{"compound": "C16H12MnN2O4", "space_group": "#2", "method": "r2SCAN+rVV10", "mean Bader charge (N) [e]": -1.35, "mean Bader charge (H) [e]": 0.09, "mean Bader charge (Mn) [e]": 1.60, "mean Bader charge (C) [e]": 0.32, "mean Bader charge (O) [e]": -1.29}
{"compound": "Li2AlF5", "space_group": "Cmcm", "method": "DFT (r2SCAN)", "mean Bader charge (Li) [e]": 0.92, "mean Bader charge (Al) [e]": 2.64, "mean Bader charge (F) [e]": -0.90}
{"compound": "Zn4PtLa", "space_group": "#51", "method": "DFT (r2SCAN)", "mean Bader charge (La) [e]": 1.44, "mean Bader charge (Pt) [e]": -1.39, "mean Bader charge (Zn) [e]": -0.01}
{"compound": "SrPbCN2Cl2", "space_group": "#8", "method": "DFT (r2SCAN)", "mean Bader charge (Sr) [e]": 1.64, "mean Bader charge (Pb) [e]": 1.36, "mean Bader charge (C) [e]": 1.74, "mean Bader charge (N) [e]": -1.59, "mean Bader charge (Cl) [e]": -0.78}
{"compound": "CoFe4", "space_group": "#139", "method": "DFT (r2SCAN)", "mean Bader charge (Fe) [e]": 0.06, "mean Bader charge (Co) [e]": -0.26}
{"compound": "RuNi2Nb2", "space_group": "#127", "method": "DFT (r2SCAN)", "mean Bader charge (Nb) [e]": 1.29, "mean Bader charge (Ni) [e]": -0.90, "mean Bader charge (Ru) [e]": -0.78}
{"compound": "C15H15NSe2", "space_group": "#2", "method": "r2SCAN+rVV10", "mean Bader charge (C) [e]": 0.00, "mean Bader charge (H) [e]": 0.07, "mean Bader charge (N) [e]": -1.32, "mean Bader charge (Se) [e]": 0.14}
{"compound": "In4ZnAu3La2", "space_group": "#115", "method": "DFT (r2SCAN)", "mean Bader charge (La) [e]": 1.61, "mean Bader charge (Au) [e]": -1.26, "mean Bader charge (Zn) [e]": -0.15, "mean Bader charge (In) [e]": 0.18}
{"compound": "VTaBa2O6", "space_group": "#139", "method": "r2SCAN+U", "mean Bader charge (Ba) [e]": 1.58, "mean Bader charge (Ta) [e]": 2.94, "mean Bader charge (V) [e]": 1.98, "mean Bader charge (O) [e]": -1.35}
{"compound": "Pb5S2Br6", "space_group": "C2/m", "method": "r2SCAN+rVV10", "mean Bader charge (Pb) [e]": 1.14, "mean Bader charge (S) [e]": -0.93, "mean Bader charge (Br) [e]": -0.64}
{"compound": "Ga2Mn3Tm3Si", "space_group": "#189", "method": "DFT (r2SCAN)", "mean Bader charge (Tm) [e]": 1.48, "mean Bader charge (Mn) [e]": 0.09, "mean Bader charge (Ga) [e]": -1.60, "mean Bader charge (Si) [e]": -1.52}
{"compound": "Na3VSiO7B", "space_group": "#11", "method": "r2SCAN+U", "mean Bader charge (Na) [e]": 0.89, "mean Bader charge (V) [e]": 2.28, "mean Bader charge (Si) [e]": 3.31, "mean Bader charge (B) [e]": 2.39, "mean Bader charge (O) [e]": -1.52}
{"compound": "InPdCa", "space_group": "#62", "method": "DFT (r2SCAN)", "mean Bader charge (Ca) [e]": 1.38, "mean Bader charge (Pd) [e]": -1.29, "mean Bader charge (In) [e]": -0.08}
{"compound": "BaIrP2O8", "space_group": "#12", "method": "DFT (r2SCAN)", "mean Bader charge (Ba) [e]": 1.72, "mean Bader charge (Ir) [e]": 1.97, "mean Bader charge (P) [e]": 3.86, "mean Bader charge (O) [e]": -1.43}
{"compound": "In4Rh", "space_group": "#123", "method": "DFT (r2SCAN)", "mean Bader charge (Rh) [e]": -0.99, "mean Bader charge (In) [e]": 0.25}
{"compound": "Rh2BaAsP", "space_group": "#63", "method": "DFT (r2SCAN)", "mean Bader charge (Ba) [e]": 1.30, "mean Bader charge (Rh) [e]": -0.22, "mean Bader charge (As) [e]": -0.52, "mean Bader charge (P) [e]": -0.35}
{"compound": "MnKBr4", "space_group": "#2", "method": "r2SCAN+U+rVV10", "mean Bader charge (K) [e]": 0.86, "mean Bader charge (Mn) [e]": 1.43, "mean Bader charge (Br) [e]": -0.57}
{"compound": "Pu4RbO12", "space_group": "#2", "method": "r2SCAN+U", "mean Bader charge (Rb) [e]": 0.86, "mean Bader charge (Pu) [e]": 2.70, "mean Bader charge (O) [e]": -0.97}
{"compound": "P2Te3O11", "space_group": "#14", "method": "DFT (r2SCAN)", "mean Bader charge (P) [e]": 3.87, "mean Bader charge (Te) [e]": 2.58, "mean Bader charge (O) [e]": -1.41}
{"compound": "Pt2CuS4", "space_group": "#10", "method": "DFT (r2SCAN)", "mean Bader charge (Cu) [e]": 0.58, "mean Bader charge (Pt) [e]": 0.49, "mean Bader charge (S) [e]": -0.39}
{"compound": "LaK2RbI6", "space_group": "#146", "method": "r2SCAN+rVV10", "mean Bader charge (Rb) [e]": 0.83, "mean Bader charge (K) [e]": 0.84, "mean Bader charge (La) [e]": 1.91, "mean Bader charge (I) [e]": -0.74}
{"compound": "Sr4Sb2O9", "space_group": "#14", "method": "DFT (r2SCAN)", "mean Bader charge (Sr) [e]": 1.62, "mean Bader charge (Sb) [e]": 2.99, "mean Bader charge (O) [e]": -1.38}
{"compound": "Sn4PtIr3Mg2", "space_group": "#115", "method": "DFT (r2SCAN)", "mean Bader charge (Mg) [e]": 1.59, "mean Bader charge (Ir) [e]": -1.52, "mean Bader charge (Pt) [e]": -0.84, "mean Bader charge (Sn) [e]": 0.56}
{"compound": "Zn2PdCaGe", "space_group": "#44", "method": "DFT (r2SCAN)", "mean Bader charge (Ca) [e]": 1.42, "mean Bader charge (Pd) [e]": -0.74, "mean Bader charge (Zn) [e]": -0.06, "mean Bader charge (Ge) [e]": -0.56}
{"compound": "ordered Ba0.5Ca0.5ZnSi", "space_group": "#164", "method": "DFT (r2SCAN)", "mean Bader charge (Ba) [e]": 1.24, "mean Bader charge (Ca) [e]": 1.41, "mean Bader charge (Zn) [e]": -0.18, "mean Bader charge (Si) [e]": -1.14}
{"compound": "Mg4Zn", "space_group": "I4/m", "method": "DFT (r2SCAN)", "mean Bader charge (Mg) [e]": 0.64, "mean Bader charge (Zn) [e]": -2.55}
{"compound": "IrPd2Pt9", "space_group": "P4/mmm", "method": "DFT (r2SCAN)", "mean Bader charge (Ir) [e]": 0.19, "mean Bader charge (Pd) [e]": 0.17, "mean Bader charge (Pt) [e]": -0.06}
{"compound": "HgNiGe2O6", "space_group": "C2/c", "method": "r2SCAN+U", "mean Bader charge (Hg) [e]": 1.13, "mean Bader charge (Ni) [e]": 1.40, "mean Bader charge (Ge) [e]": 2.47, "mean Bader charge (O) [e]": -1.24}
{"compound": "Cr4AlAgSe8", "space_group": "#216", "method": "DFT (r2SCAN)", "mean Bader charge (Ag) [e]": 0.34, "mean Bader charge (Al) [e]": 2.19, "mean Bader charge (Cr) [e]": 1.27, "mean Bader charge (Se) [e]": -0.95}
{"compound": "Ba3Zn4Si2", "space_group": "C2/m", "method": "DFT (r2SCAN)", "mean Bader charge (Ba) [e]": 1.22, "mean Bader charge (Zn) [e]": -0.38, "mean Bader charge (Si) [e]": -1.08}
{"compound": "ScBiBr6", "space_group": "#5", "method": "r2SCAN+rVV10", "mean Bader charge (Bi) [e]": 1.53, "mean Bader charge (Sc) [e]": 1.92, "mean Bader charge (Br) [e]": -0.57}
{"compound": "TlLi2Br3", "space_group": "#115", "method": "r2SCAN+rVV10", "mean Bader charge (Li) [e]": 0.89, "mean Bader charge (Tl) [e]": 0.69, "mean Bader charge (Br) [e]": -0.83}